Simulation summary

optB86b-vdW gives CdTaN₂ in I4₁/amd a formation energy of -0.2 eV/atom.

MACE-MPA-0 (machine-learned potential) gives LaY₅Sc₂O₁₂ in P1 a formation energy of -3.7 eV/atom.

GGA-PBEsol predicts that Ga₃Al₄P₇ in R3m (remark: without LO-TO splitting) has a highest Γ-point phonon frequency of 471 cm^-1.

MACE-MPA-0 (machine-learned potential) predicts that In3AlO6 in R3 has a Hill-averaged shear modulus GH of 75.54 GPa, a VRH Young's modulus of 196.6 GPa, an elastic stiffness constant C11 of 295.7 GPa, an elastic stiffness constant C12 of 138.8 GPa, an elastic stiffness constant C13 of 100.5 GPa and an elastic stiffness constant C33 of 234.3 GPa.

HSE gives Co₂Zn₂Ge in P-3m1 a formation energy of 0.2 eV/atom.

MACE-MPA-0 (machine-learned potential) predicts that TaNbN in P4/nmm has a min. optical phonon freq. at Γ (imag. as negative) of 67.34 cm^-1.

HSE predicts that In₂Ga₂AlSb₅ in R3m has a formation energy of -0.2 eV/atom.

PET-OMat-S (machine-learned potential) gives Zr₃TiAg₂Cu₂ in I4mm a formation energy of -0.1 eV/atom.

DFT-LDA gives hcp Co in P6₃/mmc a min. optical phonon freq. at Γ (imag. as negative) of 167.4 cm^-1.

PBEsol+D3(BJ) gives Mg₃SSe₂ in Immm (remark: doubtful: it includes the strain energy of another functional's geometry) a formation energy of -1.4 eV/atom.

BEEF-vdW gives SnGeSeTe in R3m (-3% (0001) biaxial strain) a mean atomic volume of 30 Å3/atom.

GGA-PBEsol gives InGaF₆ in R-3 a calculated E_gap of 4.5 eV.